First-principles data

Fe2WAl (space group Fm-3m); r2SCAN; net spin moment: 0.00 Bohr magnetons per atom
CmHO (space group F-43m); r2SCAN shifted to the HSE06 gap; static refractive index n(0): 2.23; ε_∞: 4.99; n(589 nm): 2.32; Abbe value: 19; direct optical absorption onset E_onset at 1 μm⁻¹: 4.02 eV; computed onset energy in excess of the band gap E_g: 0.40 eV
Bi4O5F2 (space group P-1); HSE06; computed E_g (direct): 3.80 eV; computed electronic band gap E_g with SOC included: 3.06 eV; computed smallest direct gap including spin–orbit coupling (SOC): 3.30 eV
Y2Ir3AuGa4 (space group P-4m2); r2SCAN; hyperbolic window width: 0.00 eV; average interband ε₂ between 800 and 2500 nm: 41
NbPt12Zn3 (space group P4/mmm); r2SCAN; bare intraband plasma frequency ħω_p: 4.15 eV; unscreened plasma energy (minimum over polarisation directions): 3.27 eV; plasmonic figure of merit −ε′/ε″ at 633 nm: 0.13; total solar absorptance of an opaque surface: 36 %; fraction of daylight transmitted by a 10-nm-thick film: 13 %; hyperbolic window width: 0.00 eV
C12H18MnO14S2 (space group P-1); r2SCAN+U+rVV10; volume per atom: 9.6 Å³/atom
ZrCo6As4 (space group P-6m2); r2SCAN; shear elastic modulus: 80.0 GPa; Young modulus: 207 GPa; ν: 0.30; ρ: 8.65 g/cm3; modulus of hydrostatic compression: 169 GPa; universal elastic anisotropy (A_U): 0.10
C4H20Cl4CoN2O4 (space group P-1); r2SCAN+U+rVV10; net spin moment: 0.09 Bohr magnetons per atom
Ni2MnGa (space group C2/m); r2SCAN; volume per atom: 12.0 Å³/atom
MgPd7As2 (space group I4/mmm); r2SCAN; magnitude of e²qQ/h at the As site: 13.6 MHz; highest NQR transition frequency for As: 6.81 MHz
La2AgSn (space group P4/mmm); r2SCAN; average net Bader charge per La atom: 1.30 e; average net Bader charge per Ag atom: -1.07 e; average net Bader charge per Sn atom: -1.52 e
NiVSe4 (space group P2/m); r2SCAN+rVV10; Fermi-level density of states: 0.38 per eV per atom
Eu3Ge5 (space group Cmcm); r2SCAN; elastic stiffness constant C11: 105 GPa; elastic stiffness constant C12: 28.6 GPa; elastic stiffness constant C13: 19.7 GPa; elastic stiffness constant C22: 95.1 GPa; elastic stiffness constant C23: 25.0 GPa; elastic stiffness constant C33: 119 GPa
Ag2ZnSnTe3S (space group Cm); GW (G₀W₀@HSE06); computed E_g (direct): 0.74 eV; Z factor at the valence band edge: 0.75; CBM quasiparticle weight Z: 0.77
C5H4Br2CuN (space group P21/c); r2SCAN+rVV10; bandgap pressure coefficient α_P: 38.7 meV/GPa; computed volumetric deformation potential of the energy gap: -0.61 eV; computed slope of the minimum direct gap vs. ln(V/V_0): 0.52 eV; modulus of hydrostatic compression: 15.8 GPa
Ba8AlSn2 (space group C2/m); r2SCAN; average net Bader charge per Ba atom: 0.87 e; average net Bader charge per Al atom: -2.42 e; average net Bader charge per Sn atom: -2.26 e